DFT results

According to HSE06, a Se$_{\mathrm{Zr}}$[0] center (next to 1 S, 4 Se and 1 Te) in a sheet of Zr$_3$S$_2$Se$_3$Te (27-atom cell) has a distance between the outermost atomic planes of 3.536 Å, an average outward movement of the atoms coordinating the defect site of -0.013 Å and a maximum change in position of a host atom of 0.133 Å.
At the r2SCAN level, the tetragonal Ti$_2$NiAu(110) surface (P4mm) (8.9 Å film) shows a near-Fermi-level density of states (DOS, window half-width ≈ 0.2 eV) of 0.719 states/eV per atom.
According to r2SCAN, the (110) surface of Y3Ru2Au (P4/mmm) (7.2 Å film) has a work function φ of 3.69 eV.
According to HISS, hexagonal Ba$_7$F$_{12}$Cl$_2$ (P$\bar{6}$) has a calculated width of the largest electronic gap close to E$_F$ of 8.272 eV and a calculated energy separation between the highest filled and lowest empty states of 8.272 eV.
At the LAK level, the hexagonal CsSnBi(11$\bar{2}$0) surface (P6$_3$mc) (9.2 Å film) shows an electron affinity of 2.86 eV.
At the PBEsol level, a Hf$_{\mathrm{Y}}$ center in double perovskite Ba$_2$YSbO$_6$ (Fm$\bar{3}$m) (1 in 4) shows a lattice parameter along the a axis of 8.398 Å, a ⟨d⟩ from the doped site to its 6 NNs of 2.089 Å and a volume change per atom of 0.020 %.
According to SevenNet-0 (machine-learned potential), Cu3TaNbO8 (P1) (remark: not the ground state) has a B$_0$ of 76 GPa.
According to PBEsol, the monoclinic Ca$_4$PBr$_5$(010) surface (C2/m) (8.3 Å film) has a VBM depth below vacuum of 4.28 eV.
At the PBEsol+SOC level, tetragonal MnIr$_3$Al$_2$ (P4/mmm) shows a near-Fermi-level density of states (DOS, window half-width ≈ 0.4 eV) of 0.433 states/eV per atom, a max. atomic spin moment m$_s$ of 3.373 μ_B and a maximum absolute local orbital moment of 0.049 μ_B.
According to HSE06, a Pb$_{\mathrm{S}}$[0] center in hexagonal Ta$_3$PbS$_6$ (P6$_3$/mcm) (40-atom cell, from the pure elements) (remark: doubtful: it includes the strain energy of another functional's geometry) has a formation energy E$_f$ of 3.68 eV.
At the PBEsol level, a Fe$_{\mathrm{Co}}$ center in orthorhombic Mn$_2$CoPdNi$_4$ (Pmmm) (1 in 4) shows a lattice parameter along the a axis of 3.577 Å, a unit cell dimension b of 3.577 Å, a c of 7.095 Å, a ⟨d⟩ from the doped site to its 12 NNs of 2.493 Å and a volume change per atom of 0.216 %.
At the optB88-vdW level, monoclinic MnSb$_4$Se$_7$ (C2/m) (remark: not the ground state) shows a max. atomic spin moment m$_s$ of 4.397 μ_B.
According to DSH, rhombohedral Sr$_3$ScCrO$_6$ (R$\bar{3}$c) (remark: not the ground state) has a calculated width of the largest electronic gap close to E$_F$ of 6.317 eV, a calculated energy separation between the highest filled and lowest empty states of 6.317 eV and a max. atomic spin moment m$_s$ of 2.653 μ_B.
According to PBEsol, tetragonal Ti$_3$Au$_4$ (I4/mmm) has a near-Fermi-level density of states (DOS, window half-width ≈ 0.4 eV) of 0.651 states/eV per atom, a near-E$_F$ spin polarization of 6.62 % and a max. atomic spin moment m$_s$ of 0.217 μ_B.
At the r2SCAN level, Si substituting for Zn in Ti2ZnN (P63/mmc) (1 in 8) shows a near-Fermi-level density of states (DOS, window half-width ≈ 0.4 eV) of 0.449 states/eV per atom.
According to r2SCAN, a V$_{\mathrm{Br}}$[0] center in a sheet of YBr$_3$ (32-atom cell) (remark: doubtful: the cell's symmetry or starting geometry may have kept it from a lower structure) has a work function φ of 3.43 eV.
According to LDA+SOC, the tetragonal Rb$_2$CdF$_4$(001) surface (I4/mmm) (13.8 Å film) has a VBM depth below vacuum of 5.94 eV.
According to LDA, orthorhombic YLuS$_3$ (Cmcm) has a formation energy from the elements of -2.24 eV atom⁻¹.
At the HSE06 level, a V$_{\mathrm{Ag}}$[0] center in tetragonal ScAgSe$_2$ (P$\bar{4}$2$_1$m) (32-atom cell) shows a calculated width of the largest electronic gap close to E$_F$ of 1.268 eV and a calculated energy separation between the highest filled and lowest empty states of 0.000 eV.
According to HSE12s, an Au$_{\mathrm{Ni}}$ center (site 4 of 4) in orthorhombic RhCoNi$_4$Al$_6$ (Pmm2) (1 in 8) has a near-Fermi-level density of states (DOS, window half-width ≈ 0.4 eV) of 0.214 states/eV per atom, a near-E$_F$ spin polarization of 3.79 %, a total spin moment m$_s$ of the cell of 5.485 μ_B and a max. atomic spin moment m$_s$ of 1.710 μ_B.
At the r2SCAN level, orthorhombic Mg$_2$Cd$_2$ZnS$_5$ (Imm2) shows a volume of 23.0 Å³ per atom.
At the rev-vdW-DF2 level, the orthorhombic NbPtPd$_4$(100) surface (Cmmm) (7.8 Å film) (remark: doubtful: it includes the strain energy of another functional's geometry) shows a γ$_{surf}$ of 2.20 J m-2.
According to r2SCAN, CaMnRuSi2 (I-4m2) has a near-Fermi-level density of states (DOS, window half-width ≈ 0.2 eV) of 0.420 states/eV per atom, a near-E$_F$ spin polarization of -11.85 % and a max. atomic spin moment m$_s$ of 3.160 μ_B.
At the HSE06 level, a C$_{\mathrm{H}}$ center in a sheet of LuHCl (1 in 8) (remark: doubtful: the run may have ended in a false, metastable or unconverged electronic or spin state) shows an electron affinity of 3.60 eV.